formula	space group	functional	onset of direct absorption at 1 per μm [eV]	calculated onset above band gap [eV]	onset of direct absorption at 10 per μm [eV]	direct absorption at 589 nm [per μm]	efficiency of an ideal solar cell 0.5 μm thick by direct absorption [%]
trigonal LiAgHfCl6	P-31c	r2SCAN shifted to the HSE06 gap	4.54	0.28	4.74	0.00	0.0
orthorhombic vanadium oxytrifluoride (VOF3)	P2_12_12_1	r2SCAN+rVV10 shifted to the HSE06 gap	4.94	0.01	5.06	0.00	0.0
tetragonal Fr2InBr5	I4mm	r2SCAN+rVV10 shifted to the HSE06 gap	3.84	0.16	4.47	0.00	0.2
tetragonal CsKPbBr4	I4mm	r2SCAN+rVV10 shifted to the HSE06 gap	2.87	0.00	3.37	0.00	6.1
monoclinic BaCo(SeO3)2	C2/c	r2SCAN+U shifted to the HSE06 gap	4.25	0.10	5.06	0.00	0.0
monoclinic K2CeCl6	C2/m	r2SCAN+rVV10 shifted to the HSE06 gap	3.56	0.20	3.65	0.00	1.0
orthorhombic KAl2(PO4)2(OH)·4H2O	Pba2	r2SCAN+rVV10 shifted to the HSE06 gap	7.76	0.84	8.81	0.00	0.0
monoclinic Rb2CdP2O7	P2_1/c	r2SCAN shifted to the HSE06 gap	6.00	0.62	7.09	0.00	0.0
CoF2	P42/mnm	r2SCAN+U shifted to the HSE06 gap	6.21	1.20	7.21	0.00	0.0
orthorhombic LaBiF6	Amm2	r2SCAN shifted to the HSE06 gap+SOC	5.62	0.05	5.84	0.00	0.0
trigonal CaEu2I6	P-31m	r2SCAN+rVV10 shifted to the HSE06 gap	3.37	0.11	3.72	0.00	1.8
monoclinic Cs2Li2SnCl6	C2/m	r2SCAN+rVV10 shifted to the HSE06 gap	4.46	0.25	4.59	0.00	0.0
orthorhombic La2SiO4Te	Pbcm	r2SCAN shifted to the HSE06 gap	3.20	0.08	3.34	0.00	2.9
β-aluminum titanate	-	r2SCAN shifted to the HSE06 gap	5.10	0.34	5.47	0.00	0.0
monoclinic barium molybdate (BaMoO4)	P2_1/m	r2SCAN shifted to the HSE06 gap	5.63	0.03	5.82	0.00	0.0
orthorhombic MgBr2·H2O	Pnma	r2SCAN+rVV10 shifted to the HSE06 gap	5.84	0.07	6.61	0.00	0.0